Simulation summary

formula  space group  functional  result
U2IrC2  I4/mmm, tetragonal  DFT (r2SCAN)  mass density 15.04 g/cc; decomposition energy (negative if stable) -32 meV/atom; atomization energy per atom 7.12 eV atom⁻¹; Fermi-level density of states 0.67 per eV per atom
Nb3B3C  Cmcm  DFT-PBEsol  300 K nanowire resistivity for a square cross section 8 nm on a side 34.0 micro-ohm cm
Mg3Ga2Se6  R3, rhombohedral  r2SCAN+rVV10  mass density 3.98 g/cc; decomposition energy (negative if stable) 55 meV/atom; atomization energy per atom 3.59 eV atom⁻¹
CdIn5S8  F-43m, cubic  phonons alone in r2SCAN, at 300 K  electron mean free path λ at room temperature (r2SCAN, with any SOC correction) 2.9 nm; phonon-limited electrical resistivity at room temperature 154.03 micro-ohm cm